compound; space group; method; remark; total magnetic moment per atom [Bohr magnetons per atom]
Cs2Nb2Se5S; P21; r2SCAN+rVV10; -; 0.00
Li3 N1 Na1; R3m; r2SCAN+rVV10; -; 0.00
Ca1 Cd2 Pd1; Cmcm; r²SCAN; -; 0.00
LiBe2(BO3)F2; Ccc2; r²SCAN; -; 0.00
InBi; P4/nmm; vdW-DF-cx; -; 0.00
LiCr2WO6; R3; r²SCAN; the magnetic order is undecided; 0.00
Li6Tl2P; Cmmm; r²SCAN; -; 0.00
K1 P2 Ru2; I4/mmm; r²SCAN; -; 0.00